Simulation summary

| Formula | Symmetry | Method | Remark | Result |
|---|---|---|---|---|
| Ti4Ag3AuGa8 intermetallic | I4/mmm, tetragonal | DFT (PBEsol) | - | calculated band gap 0.00 eV |
| RuRh3Al4 intermetallic | P4/mmm, tetragonal | DFT-LDA | - | volume 12.8 A^3/atom |
| Ta4IrAg3 intermetallic | Pmmm, orthorhombic | DFT (PBEsol) | without LO-TO splitting | ω_max(Γ) 196 cm^-1 |
| Ga3In3PSb5 | Pmm2, orthorhombic | DFT (r2SCAN) | - | 193 nm extinction coefficient 2.308 |